DFT results

Calculations on Ba3O4 (space group P4/nmm, no. 129) with DD-r²SCANH with spin-orbit coupling yield a theoretical band gap of 3.93 eV.

Calculations on ScCu2YTe2Se2 (space group P3m1, no. 156) with DFT-HSE06 yield a theoretical band gap of 1.28 eV.

Calculations on Cu4Si5O12 (space group I-4) with DFT-HSE06 yield a formation energy of -2.19 eV/atom.

Calculations on germanium oxide (space group Ia-3d, no. 230) with DFT-r2SCAN yield a bulk modulus of 89 GPa. Experimentally, GeO2 (amorphous) has a bulk modulus of 23.9 GPa.

With DFT-r2SCAN, we obtain for PdSc15O40Se8 (space group P1, no. 1) a formation energy of -2.61 eV/atom.

Calculations on ScMoP3O12 (space group R-3, no. 148) with DFT-HSE06 yield a theoretical least direct gap of 2.97 eV.

Calculations on HfV2O6H2 (space group Pnma, no. 62) with r²SCAN+U yield a magnetic moment of 0.36 μB/atom.

Calculations on Th3SiC (space group Cmcm, no. 63) with DFT-r2SCAN yield a volume of 24.2 Å³/atom.

With DFT-r2SCAN, we obtain for ScZnPO (space group R-3m) a formation energy of -1.91 eV/atom.

Calculations on InZn2MgNaS5 (space group P2_1/m, no. 11) with a learned potential, on a structure that the potential relaxed and DFT didn't yield a volume by a learned potential, on a structure that it relaxed and DFT didn't of 19.69 Å³ per atom, a formation energy by a learned potential, on a structure that it relaxed and DFT didn't of -1.160 eV per atom and an energy above rivals by a learned potential, on a structure that it relaxed and DFT didn't of 37 meV per atom.

With DFT-r2SCAN, we obtain for Ti4Hg5Cu2Te6S2 (space group P-3m1, no. 164) (remark: the magnetic order is undecided) a magnetic moment of 0.01 μB/atom.

With DFT-r2SCAN, we obtain for ZrWCo4 (space group F-43m) a bulk modulus of 208 GPa.